Computed values

crystal & space group & case & method & unit-cell parameter a [Å] & length of lattice vector b [Å] & c-axis length [Å] & ρ_calc [g/cm3] & mean NN distance [Å] & distance from tellurium to the closest atom in its first coordination shell [Å] \\
\hline
TiPtTe₄ & P2/m & external pressure of 4 GPa & PBE+D3(BJ) & 5.686 & 3.851 & 6.532 & 8.747 & 2.698 & 2.671 \\